Calculated properties

K2CdSiSe4 in I-4, (100) surface, 7.5 Å film; PBE; surface energy σ 0.18 J m⁻²
wurtzite InN in P63mc, (11-20) surface, 5.3 Å film; RPBE (remark: doubtful: it includes the strain energy of another functional's geometry); surface energy σ 1.17 J m⁻²
PdNiSi2(010) in P2_1/m, monoclinic, film thickness 6.7 Å; LDA; surface energy σ 1.95 J m⁻²
Ba3P4 in Fdd2, (010) surface, 4.6 Å film; r2SCAN; surface energy σ 0.52 J m⁻²
rutile TiO2(101), film thickness 9.9 Å; Buckingham (force field); surface energy σ 1.85 J m⁻² [experimental value: TiO2 (rutile, P42/mnm): mean surface energy 2.2 J/m² (anhydrous surface)]
NiSi2 in Fm-3m, (111) surface, 9.4 Å film; WC (remark: doubtful: it includes the strain energy of another functional's geometry); surface energy σ 1.18 J m⁻²
α-quartz GeO2 in P3121, (0001) surface, 17.1 Å film; PET-OMAD-S (machine-learned potential); surface energy σ 0.64 J m⁻²
InGaMgO4(11-20) in R3m, rhombohedral, film thickness 5.0 Å; r2SCAN; surface energy σ 1.39 J m⁻²
3R-LaCuO2(11-20), film thickness 7.6 Å; r2SCAN; surface energy σ 0.81 J m⁻²
Mo2Ga5(100) in P4/mbm, tetragonal, film thickness 4.6 Å; PBE; surface energy σ 1.32 J m⁻²
ordered In0.5Al0.5N(11-20) in P3m1, trigonal, film thickness 8.3 Å; PET-MAD-S 1.6 (machine-learned potential); surface energy σ 1.55 J m⁻²
Cd3SSe2(100) in Imm2, orthorhombic, film thickness 4.3 Å; MACE-MPA-0 (machine-learned potential); surface energy σ 0.22 J m⁻²
In3NAs2 in P3m1, (11-20) surface, 8.1 Å film; PBEsol; surface energy σ 0.34 J m⁻²
ordered Hf0.5Zr0.5H2(010) in C2/m, monoclinic, film thickness 7.0 Å; PBEsol (remark: doubtful: it includes the strain energy of another functional's geometry); surface energy σ 2.01 J m⁻²
ScInO3(11-20) in R3c, rhombohedral, film thickness 8.1 Å; PBEsol; surface energy σ 1.41 J m⁻²
Na3AlGeSe(010) in Ima2, orthorhombic, film thickness 13.8 Å; RPBE+D3 (remark: doubtful: it includes the strain energy of another functional's geometry); surface energy σ 0.40 J m⁻²
Sc5AlN6(100) in C2/m, monoclinic, film thickness 6.7 Å; PBE; surface energy σ 1.05 J m⁻²
Al4PAs2Sb(11-20) in R3m, rhombohedral, film thickness 6.1 Å; SevenNet-0 (machine-learned potential); surface energy σ 0.55 J m⁻²
GaAl2Sb3 in Cm, (010) surface, 19.6 Å film; MACE-MPA-0 (machine-learned potential); surface energy σ 0.50 J m⁻²
GaAlNAs(11-20) in P3m1, trigonal, film thickness 7.0 Å; PBEsol; surface energy σ 0.11 J m⁻²
CoPtAgAl(110) in F-43m, cubic, film thickness 4.3 Å; PBEsol; surface energy σ 1.46 J m⁻²
MgCd2ZnTe4 in Cm, (010) surface, 9.2 Å film; MACE-MPA-0 (machine-learned potential); surface energy σ 0.19 J m⁻²
hcp Ag(0001), film thickness 9.6 Å; WC (remark: doubtful: it includes the strain energy of another functional's geometry); surface energy σ 0.97 J m⁻² [experimental value: Ag (Fm-3m): mean surface energy 1.12 J/m² (polycrystal)]
wurtzite ZnS(10-10), film thickness 6.7 Å; Stillinger-Weber (force field); surface energy σ 1.03 J m⁻²
C11b CuZr2(110), film thickness 6.8 Å; PBEsol; surface energy σ 1.91 J m⁻²
wolframite-type MgWO4(001) in P2/c, monoclinic, film thickness 7.5 Å; PBE; surface energy σ 1.13 J m⁻²
NbS2(001) in I4_1/amd, tetragonal, film thickness 11.9 Å; PET-MAD-S 1.6 (machine-learned potential); surface energy σ 0.69 J m⁻²
IrGa3(100) in P4_2/mnm, tetragonal, film thickness 9.7 Å; r2SCAN (remark: doubtful: it includes the strain energy of another functional's geometry); surface energy σ 1.53 J m⁻²
CoNiB2 in Amm2, (010) surface, 5.7 Å film; PBEsol; surface energy σ 3.16 J m⁻²
Sn2GeSeTe2(11-20) in P3m1, trigonal, film thickness 8.7 Å; PBEsol (remark: doubtful: it includes the strain energy of another functional's geometry); surface energy σ 0.31 J m⁻²
B1 LaSe(110), film thickness 10.6 Å; PBEsol; surface energy σ 1.01 J m⁻²
Cd2ZnSTe2 in P3m1, (11-20) surface, 8.6 Å film; LDA (remark: doubtful: it includes the strain energy of another functional's geometry); surface energy σ 0.36 J m⁻²